r2SCAN run on ordered ScSi₁.₅Ge₁.₅ [C2/m, No. 12] finished: average distance from Sc to its 10 nearest neighbors = 2.858 Å